First-principles data

ωB97M-V//ωB97X-D3(BJ) predicts that gaseous tfac (name: the neutral radical of the trifluoroacetylacetonato ligand) has a change in cation energy upon geometry optimization from the neutral structure (cation rearranges) of -1.50 eV and an anion relaxation energy (E$_{relaxed}$ − E$_{neutral}$ geometry) of -0.30 eV.